Computed values

| Crystal | System | Theory | Remark | Core-level O 1s binding-energy shift (relative to its element's mean in the defect-free film) [eV] |
|---|---|---|---|---|
| a-InGaZnO$_{4}$ obtained at a quenching rate of 270 K ps⁻¹ | O atom (neighbours Zn at 2.09 Å (which has 4 O), In at 2.11 Å (5 O), In at 2.19 Å (6 O), In at 2.22 Å (5 O); 2.65 Å from the defect) at an O vacancy (charge 0; the missing O was bonded to 2 In and 1 Ga; nearest metals Ga at 1.7 Å, In at 2.0 Å, In at 2.5 Å, Zn at 2.9 Å and In at 3.0 Å) | HSE06 ΔSCF on r2SCAN geometries | not checked against measurements; a learned potential made the glass | 0.16 |